Computed values

Y,F-codoped polar orthorhombic Hf0.5Zr0.5O2 (Pca2₁) with Y on 12.5% of cation sites and F on 6.25% of anion sites, 0 GPa, Hf14Zr14Y4O60F4 quasirandom supercell, single configuration by HSE06 (remark: not checked against measurements) => polycrystalline bulk modulus in the Hill approximation 199 GPa, shear modulus (Voigt–Reuss–Hill average) 102 GPa
Pca2₁ Hf0.5Zr0.5O2 with Ca on 3.12% and W on 3.12% of the cation sites, 0 GPa, Hf15Zr15CaWO64 quasirandom supercell, single configuration by LDA (remark: not checked against measurements) => polycrystalline bulk modulus in the Hill approximation 221 GPa, shear modulus (Voigt–Reuss–Hill average) 111 GPa
centrosymmetric tetragonal P42/nmc HfO2 with Se on 3.12% of the anion positions, Hf32O62Se2 supercell, zero stress by r2SCAN+rVV10 (remark: not checked against measurements; the tetragonal cell is distorted, and is tetragonal only on average) => polycrystalline bulk modulus in the Hill approximation 170 GPa, shear modulus (Voigt–Reuss–Hill average) 55 GPa
polar orthorhombic Pca21 phase of HfO2 codoped with nitrogen on 1.56% and hydrogen on 1.56% of the anion sites, Hf32O62NH supercell, zero stress by HSE06 (remark: not checked against measurements) => polycrystalline bulk modulus in the Hill approximation 223 GPa, shear modulus (Voigt–Reuss–Hill average) 118 GPa
lanthanum and molybdenum co-doped tetragonal-phase ZrO2 (P42/nmc), at 12.5% and 6.25% of cation sites, respectively, 0 GPa, Zr26La4Mo2O64 quasirandom supercell, single configuration by r2SCAN+rVV10 (remark: not checked against measurements; the tetragonal cell is distorted, and is tetragonal only on average) => polycrystalline bulk modulus in the Hill approximation 77 GPa, shear modulus (Voigt–Reuss–Hill average) 36 GPa
polar Pca2₁ HfO2 containing Pr on 18.8% of cation sites together with compensating O-site vacancies on 4.69% of O sites, 0 GPa, Hf26Pr6O61 quasirandom supercell, single configuration by HSE06 (remark: not checked against measurements; the polar phase is strongly distorted) => polycrystalline bulk modulus in the Hill approximation 196 GPa, shear modulus (Voigt–Reuss–Hill average) 90 GPa
monoclinic (P21/c) ZrO2 with Ca on 6.25% of the cation sites and Ta on 12.5% of the cation sites, stress-free, one quasi-random Zr26Ta4Ca2O64 cell by r2SCAN+rVV10 (remark: not checked against measurements) => polycrystalline bulk modulus in the Hill approximation 167 GPa, shear modulus (Voigt–Reuss–Hill average) 92 GPa
ZrO2:Sc,Cl (P21/c monoclinic) with 6.25% cation-site Sc and 3.12% anion-site Cl, 0 GPa, Zr30Sc2O62Cl2 quasirandom supercell, single configuration by r2SCAN+rVV10 (remark: not checked against measurements) => polycrystalline bulk modulus in the Hill approximation 169 GPa, shear modulus (Voigt–Reuss–Hill average) 94 GPa
polar Pca2₁ Hf0.25Zr0.75O2 containing Al on 6.25% of cation sites together with compensating O-site vacancies on 1.56% of O sites, 0 GPa, Zr23Hf7Al2O63 quasirandom supercell, single configuration by r2SCAN (remark: not checked against measurements) => polycrystalline bulk modulus in the Hill approximation 194 GPa, shear modulus (Voigt–Reuss–Hill average) 86 GPa
polar orthorhombic (Pca21) HfO2 with La on 6.25% of the cation sites and H on 3.12% of the anion sites, stress-free, one quasi-random Hf30La2O62H2 cell by PBEsol (remark: not checked against measurements) => polycrystalline bulk modulus in the Hill approximation 206 GPa, shear modulus (Voigt–Reuss–Hill average) 104 GPa
Sc,H-codoped t-ZrO2 (P42/nmc) with 3.12% Sc on the cation sublattice and 1.56% H on the anion sublattice, 0 GPa, Zr31ScO63H quasirandom supercell, single configuration by r2SCAN+rVV10 (remark: not checked against measurements) => polycrystalline bulk modulus in the Hill approximation 192 GPa, shear modulus (Voigt–Reuss–Hill average) 77 GPa
La,H-codoped t-Hf0.5Zr0.5O2 (P42/nmc) with 3.12% La on the cation sublattice and 1.56% H on the anion sublattice, 0 GPa, Zr16Hf15LaO63H quasirandom supercell, single configuration by r2SCAN+rVV10 (remark: not checked against measurements) => polycrystalline bulk modulus in the Hill approximation 193 GPa, shear modulus (Voigt–Reuss–Hill average) 64 GPa
cerium-alloyed ZrO2 in the tetragonal P42/nmc structure with the solute occupying 12.5% of cation positions and filling one by one the adjacent cation layers stacked along the a axis of the polar cell, Zr28Ce4O64 supercell, zero stress by r2SCAN+rVV10 (remark: not checked against measurements) => polycrystalline bulk modulus in the Hill approximation 188 GPa, shear modulus (Voigt–Reuss–Hill average) 74 GPa
monoclinic (P21/c) HfO2 with Eu on 18.8% of the cation sites and compensating vacancies on 4.69% of the O sites, stress-free, one quasi-random Hf26Eu6O61 cell by r2SCAN+rVV10 (remark: not checked against measurements) => polycrystalline bulk modulus in the Hill approximation 186 GPa, shear modulus (Voigt–Reuss–Hill average) 86 GPa
polar orthorhombic (Pca21) Hf0.5Zr0.5O2 with Li on 6.25% of the cation sites and compensating vacancies on 4.69% of the O sites, stress-free, one quasi-random Hf15Zr15Li2O61 cell by HSE06 (remark: not checked against measurements; the polar phase is strongly distorted) => polycrystalline bulk modulus in the Hill approximation 185 GPa, shear modulus (Voigt–Reuss–Hill average) 84 GPa
polar orthorhombic (Pca21) Hf0.5Zr0.5O2 with Ga on 3.12% of the cation sites, Sc on 3.12% of the cation sites and compensating vacancies on 1.56% of the O sites, stress-free, one quasi-random Hf15Zr15GaScO63 cell by r2SCAN+rVV10 (remark: not checked against measurements) => polycrystalline bulk modulus in the Hill approximation 213 GPa, shear modulus (Voigt–Reuss–Hill average) 103 GPa
Pca2₁ Hf0.5Zr0.5O2 with Zn on 6.25% and W on 6.25% of the cation sites, 0 GPa, Hf14Zr14Zn2W2O64 quasirandom supercell, single configuration by HSE06 (remark: not checked against measurements) => polycrystalline bulk modulus in the Hill approximation 180 GPa, shear modulus (Voigt–Reuss–Hill average) 98 GPa